| crystal | space group | theory | volume [Å³/atom] |
|---|---|---|---|
| Pb2Mg2As2O8ClF | C2 | SevenNet-l3i5 (machine-learned potential) | 15.0 |
| Zr4AuIn3 | P4/mmm | r2SCAN+D3(BJ) | 20.9 |